DFT results

[GGA-PBEsol] Bi2Te3 (#43), +2% (100) biaxial strain: distance from bismuth to the furthest atom in its first coordination sphere = 3.327 angstrom, strain along the (100) plane normal = -1.701 %
[r²SCAN+D3(BJ)] Bi2AsSe2 (#12), at 8 GPa: distance from bismuth to the furthest atom in its first coordination sphere = 2.992 angstrom, volumetric strain = -13.41 %